Calculated properties

We ran LDA on Mo3CP (Cmcm) and found that its electronic density of states near the Fermi level (within about 0.4 eV) is 0.693 states/eV per atom.
We ran HSE06 on Ta replacing Zr (12-fold site) in zirconium telluride (Zr5Te4) (#87) (x_Ta = 6.67%) and found that its electronic density of states near the Fermi level (within about 0.4 eV) is 0.469 states/eV per atom.
When Lu replacing Sc (14-fold site) in intermetallic Mg5Sc3 (#65) (1 of 12 replaced) is calculated with vdW-DF2, the electronic density of states near the Fermi level (within about 0.4 eV) is 0.914 states/eV per atom.
When intermetallic TiNb2Pt (#131) is calculated with vdW-DF3-opt1, the electronic density of states near the Fermi level (within about 0.4 eV) is 0.920 states/eV per atom.
When platinum titanium niobium sulfide (PtTiNb2S8) (#156) is calculated with r2SCAN+D3(BJ), the electronic density of states near the Fermi level (within about 0.4 eV) is 0.350 states/eV per atom.
When a neutral Fe monovacancy in intermetallic Zr2Fe3Rh (#194) (36 atoms/cell) is calculated with PBEsol (remark: doubtful), the electronic density of states near the Fermi level (within about 0.4 eV) is 1.019 states/eV per atom, the spin polarization near the Fermi level is 0.47 %, the total magnetization of the cell is 2.978 μB and the maximum local spin moment is 1.630 μB.
When W replacing Mo in molybdenum rhenium tin sulfide (MoReSn2S8) (#187) (1 of 4 replaced) is calculated with rVV10, the electronic density of states near the Fermi level (within about 0.4 eV) is 0.267 states/eV per atom.
We ran BEEF-vdW on rock salt GaP and found that its electronic density of states near the Fermi level (within about 0.4 eV) is 0.473 states/eV per atom.